Simulation summary

compound & system & theory & remark & Mg···O separation of the attacked centre and the leaving atom [Å] & Mg···Cl separation of the attacked centre and the guest molecule's Cl [Å] & d(Cl_molecule–H_transferred) [Å] & distance between the leaving-group oxygen and the transferring hydrogen [Å] \\
\hline
amorphous MgSiO$_{3}$ network & reaction Mg-O + HCl → Mg-Cl + H-O of one molecule with one Mg-O bond, representative site with a 2.1 Å Mg–O bond, target Mg bound to 5 O, leaving O bound to 1 Si and 3 Mg inclined at 89°, 94° and 141° to the bond, post-reaction & r2SCAN+rVV10 & a learned potential made the glass; other bonds change too; the molecule falls apart with no barrier & 3.18 & 2.38 & 3.37 & 0.99 \\